monoclinic ordered Cs₁.₅Na₀.₅AgAs [Pm, no. 6]
functional: r²SCAN+rVV10
average partial charge on cesium by Bader partitioning: 0.68 e
average partial charge on sodium by Bader partitioning: 0.80 e
average partial charge on silver by Bader partitioning: -0.23 e
average partial charge on arsenic by Bader partitioning: -1.19 e